Task: estimate the r²SCAN result for CaCu5 (P6/mmm) (+1.5% biaxial strain in the (0001) plane).
Answer: DOS near EF (about ±0.2 eV) 0.388 states/eV per atom and avg. in-plane stress (+ = tension) 1.875 GPa